Calculated properties

r2SCAN+rVV10, harmonic gives rhombohedral Rb2K2CdP2 (R-3m) a top of the phonon spectrum by r2SCAN of 377 cm⁻¹, a most imaginary phonon (negative, or 0 if there is none) by r2SCAN of 0 cm⁻¹, a lowest optical phonon at Γ (negative if imaginary) by r2SCAN of 44 cm⁻¹, a mean frequency of K's vibrations by r2SCAN of 99 cm⁻¹, a root-mean-square displacement of K along one axis at 0 K by r2SCAN of 0.0704 Å and a mean force constant of K by r2SCAN of 24 N/m.